DFT results

clean monoclinic HfO$_{2}$(001) surface, surface Hf atom (bonded to 6 O, and to F of the adsorbate; 1.0 Å below the adsorbate-free surface's top heavy atom) beside reacted SiF4 (split into F3Si (on Hf and O) and F (on Hf)), at a coverage of 0.95/nm² by r2SCAN on r2SCAN+rVV10 geometries (remark: the surface is metastable, as it has a lower form; other products may be lower) -> Bader charge of Hf (ground state) 2.65 e, Bader charge of Hf (with the core hole, counting its charge) 2.78 e